Calculations on N substituting for O (site 1 of 4) in HfW2RuO8 [Cmm2] (1 in 16) with PBEsol+DMFT yield a largest lasting moment of a d shell in the paramagnet of 0.040 μB and a largest instantaneous moment of a d shell of 1.313 μB.
Calculations on Co4Zn [I4/m, tetragonal] with PBEsol+DMFT yield a largest lasting moment of a d shell in the paramagnet of 0.818 μB, a largest instantaneous moment of a d shell of 1.594 μB and a mass enhancement of the quasiparticles of 2.450.
With PBEsol+DMFT, we obtain for a (11-20) slab of potassium chromium disulfide (KCrS2) [P-3m1, trigonal] (film 7.2 angstroms in thickness) a largest lasting moment of a d shell in the paramagnet of 3.107 μB and a largest instantaneous moment of a d shell of 3.309 μB.
Calculations on Sb_Pd (q = 0) in O8Pd3Sb [R-3m, rhombohedral] (calculated in a cell of 24 atoms) with PBEsol+DMFT yield a largest lasting moment of a d shell in the paramagnet of 0.804 μB and a largest instantaneous moment of a d shell of 1.211 μB.
With PBEsol+DMFT, we obtain for CCrN4Ti4 [R-3m, rhombohedral] a largest lasting moment of a d shell in the paramagnet of 1.980 μB and a largest instantaneous moment of a d shell of 2.486 μB.
With PBEsol+DMFT, we obtain for Cu substituting for Co in TiFeCo4 [F-43m] (1 in 16) a largest lasting moment of a d shell in the paramagnet of 2.501 μB and a largest instantaneous moment of a d shell of 2.738 μB.
Calculations on ilmenite CoMnO3 with PBEsol+DMFT yield a largest lasting moment of a d shell in the paramagnet of 2.956 μB and a largest instantaneous moment of a d shell of 3.136 μB.
With PBEsol+DMFT, we obtain for half-Heusler GePdZr [F-43m, cubic] a largest lasting moment of a d shell in the paramagnet of 0.000 μB and a largest instantaneous moment of a d shell of 0.846 μB.
With PBEsol+DMFT, we obtain for FeGa3Mg2(110) surface [Cmcm, orthorhombic] (film 9.0 angstroms in thickness) a largest lasting moment of a d shell in the paramagnet of 1.562 μB, a largest instantaneous moment of a d shell of 2.179 μB and a mass enhancement of the quasiparticles of 2.390.
With PBEsol+DMFT, we obtain for Fe2Pt2Pd5 [C2/m] a largest lasting moment of a d shell in the paramagnet of 2.898 μB and a largest instantaneous moment of a d shell of 3.032 μB.
With PBEsol+DMFT, we obtain for a two-dimensional crystal of CoPt3Se8 [R-3m, rhombohedral] (2 monolayers) a largest lasting moment of a d shell in the paramagnet of 0.128 μB, a largest instantaneous moment of a d shell of 1.318 μB and a mass enhancement of the quasiparticles of 1.052.
Calculations on Ag_Ni (next to 12 Ni) in CrNi7 [Fm-3m, cubic] (on 1 of 28 sublattice sites) with PBEsol+DMFT yield a largest lasting moment of a d shell in the paramagnet of 3.335 μB and a largest instantaneous moment of a d shell of 3.638 μB.
Calculations on Sb_Mo in vanadyl molybdate (VMoO5) [P4/n, tetragonal] (on 1 of 4 sublattice sites) with PBEsol+DMFT yield a largest lasting moment of a d shell in the paramagnet of 0.667 μB and a largest instantaneous moment of a d shell of 1.562 μB.
With PBEsol+DMFT, we obtain for MgNiSn2 [Cmmm, orthorhombic] a largest lasting moment of a d shell in the paramagnet of 0.028 μB, a largest instantaneous moment of a d shell of 0.906 μB and a mass enhancement of the quasiparticles of 1.067.
With PBEsol+DMFT, we obtain for V_Ru (q = 0) in IrO4Ru [I4_1md, tetragonal] (calculated in a cell of 24 atoms) a largest lasting moment of a d shell in the paramagnet of 0.723 μB and a largest instantaneous moment of a d shell of 1.753 μB.
Calculations on the (110) surface of Ti6C3O2 [C2/m] (4.3 Å film) with PBEsol+DMFT yield a largest lasting moment of a d shell in the paramagnet of 0.148 μB, a largest instantaneous moment of a d shell of 1.544 μB and a mass enhancement of the quasiparticles of 1.156.
With PBEsol+DMFT, we obtain for Y_Cu (q = 0) in CuF6Y [R-3, rhombohedral] (calculated in a cell of 32 atoms) a largest lasting moment of a d shell in the paramagnet of 1.790 μB and a largest instantaneous moment of a d shell of 1.839 μB.
Calculations on Pt2NiAg [R-3m] with PBEsol+DMFT yield a largest lasting moment of a d shell in the paramagnet of 0.670 μB, a largest instantaneous moment of a d shell of 1.063 μB and a mass enhancement of the quasiparticles of 2.109.
With PBEsol+DMFT, we obtain for Al3Co3Si [R-3m, rhombohedral] a largest lasting moment of a d shell in the paramagnet of 0.239 μB and a largest instantaneous moment of a d shell of 1.313 μB.
Calculations on Fe_Co (next to 8 Co and 4 Nb) in Co5NbNiTa [P4/mmm, tetragonal] (on 1 of 20 sublattice sites) with PBEsol+DMFT yield a largest lasting moment of a d shell in the paramagnet of 1.129 μB and a largest instantaneous moment of a d shell of 2.009 μB.
With PBEsol+DMFT, we obtain for chromium gallium carbide MAX phase a largest lasting moment of a d shell in the paramagnet of 0.365 μB and a largest instantaneous moment of a d shell of 1.949 μB.
With PBEsol+DMFT, we obtain for nickel (Ni) a largest lasting moment of a d shell in the paramagnet of 0.319 μB and a largest instantaneous moment of a d shell of 1.039 μB.
Calculations on Al5CoNi3Pt [P4mm, tetragonal] with PBEsol+DMFT yield a largest lasting moment of a d shell in the paramagnet of 0.200 μB and a largest instantaneous moment of a d shell of 1.325 μB.
Calculations on Mo_Ti in orthorhombic perovskite calcium titanate (x_Mo = 12.5%) with PBEsol+DMFT yield a largest lasting moment of a d shell in the paramagnet of 1.564 μB and a largest instantaneous moment of a d shell of 2.036 μB.